r2SCAN meta-GGA run on trigonal AlGaIn₆N₈ (P3m1, #156), Heᵢ× center, 32-atom host supercell, chemical potentials taken from the elemental phases finished: defect formation energy = 1.16 eV